Computed values

- Ti-Cr-Mo-Pt compound Ti₄CrMoPt₂ (P4/mmm, tetragonal): r2SCAN (remark: doubtful: the cells may be in different spin or electronic states, so their differences needn't come from the stated change) bulk modulus 195 GPa
- HfV₃O₆ (hafnium vanadium oxide) (R3̄, rhombohedral): PET-OMat-S (machine-learned potential) shear modulus (Hill average) 56.59 GPa, Young's modulus (Hill average) 150.8 GPa, elastic constant C11 222.0 GPa, elastic constant C12 117.1 GPa, elastic constant C13 113.4 GPa, elastic constant C33 216.5 GPa
- VGe₂ (vanadium germanide) (Fddd, orthorhombic): rMS-RPBEl density of states within about 0.4 eV of the Fermi level 0.516 states/eV per atom
- BaMoV2O8 (P-3m1): BLYP computed band gap 0.00 eV
- SeTe₅Zn₆ (C2/m, monoclinic): SevenNet-0 (machine-learned potential) (remark: without LO-TO splitting) highest zone-center phonon 134 cm⁻¹
- Ca-Ga compound Ca₃Ga (P4/mmm, tetragonal): HSE06 bulk modulus 24 GPa
- MnFeGe₂ (manganese iron germanide) (P4/mmm, tetragonal): PBEsol magnetic moment 0.17 μB per atom
- CaIrPb2 (Cmcm), -2% biaxial strain in the (001) plane: HSE06 volume 23.7 Å³ per atom